Calculated properties

Calculations on a surface O atom (bonded to Si, and to Al of the adsorbate; 0.4 Å below the adsorbate-free surface's top heavy atom) beside reacted Al(NMe2)3 (turned into C6H20AlN3 (with H2 from the slab, on O)) on amorphous SiO2 with 4.1 OH per nm² (coverage 0.69 per nm²) with r2SCAN on r2SCAN+rVV10 geometries (remark: one small patch, and a learned potential made the glass; the surface is metastable, as it has a lower form; other products may be lower) yield a ground-state Bader charge of O of -1.62 e and a q_Bader(O) with the core hole (hole charge included) of -0.88 e.

Calculations on a complex of a zirconium substitutional on hafnium and the oxygen self-interstitial in monoclinic hafnia (P21/c) (charge -2, atom: O with 1 Zr at 2.08 Å, 2 Hf at 2.11 to 2.17 Å and 6 O at 2.34 to 2.70 Å, part of the defect) with r2SCAN yield a ground-state Bader charge of O of -1.27 e.

Calculations on Si on Al's site next to interstitial O in α-Al2O3 (R-3c) (charge +1) with r2SCAN yield a Bader charge of one O atom 0.8 Å from the defect center of -0.83 e, a Bader charge of one O atom 1.8 Å from the defect center of -1.63 e, an O QTAIM charge (single atom, 1.9 Å from the defect centre, lower-valued of 2 site types there) of -1.66 e, a partial charge q from Bader analysis of one O atom 1.9 Å away from the defect center, the higher in signed value of 2 types there of -0.93 e, a Bader charge of one O atom 2.1 Å from the defect center of -1.66 e and a Bader charge of one O atom 2.2 Å from the defect center of -1.66 e.